Mn at the Cu site of the metastable Σ5 (310)[001] symmetric tilt boundary in θ-phase CuAl2, substituting for Cu 3.0 Å from the boundary plane, one solute atom per 0.91 nm² | r2SCAN meta-GGA (remark: not checked against measurements) | solute segregation energy, referenced to a substitutional site in bulk CuAl2 (negative values favour segregation): -0.09 eV